Calculated properties

We ran DFT (r2SCAN) on a substitutional nitrogen impurity at the carbon site neighboring a nitrogen interstitial in 4H-SiC (at the k site of C, total magnetic moment 0 μ_B for q = +2 and 1 μ_B for q = +1) (remark: the pair isn't bound at some charges; such values missed their lab check) and found that its reorganisation energy λ for q = +2, starting at the q = +1 equilibrium geometry is 0.40 eV, its electron–phonon coupling strength (Huang–Rhys factor) in charge state +2, from the geometry of charge state +1 is 5.5, its 1D effective phonon energy ħΩ, charge +2, +2/+1 CCD is 66 meV, its reorganisation energy λ for q = +1, starting at the q = +2 equilibrium geometry is 0.44 eV, its electron–phonon coupling strength (Huang–Rhys factor) in charge state +1, from the geometry of charge state +2 is 5.7 and its 1D effective phonon energy ħΩ, charge +1, +2/+1 CCD is 71 meV.

We ran hybrid DFT (HSE06) on a substitutional chlorine impurity at the arsenic site in GaAs (total magnetization (μB): 0 for q = +2, 1 for q = +1) (remark: one charge is never the lowest (negative U); such values missed their lab check) and found that its reorganisation energy λ for q = +2, starting at the q = +1 equilibrium geometry is 0.51 eV, its electron–phonon coupling strength (Huang–Rhys factor) in charge state +2, from the geometry of charge state +1 is 33, its 1D effective phonon energy ħΩ, charge +2, +2/+1 CCD is 15 meV, its reorganisation energy λ for q = +1, starting at the q = +2 equilibrium geometry is 0.11 eV, its electron–phonon coupling strength (Huang–Rhys factor) in charge state +1, from the geometry of charge state +2 is 8.5 and its 1D effective phonon energy ħΩ, charge +1, +2/+1 CCD is 12 meV.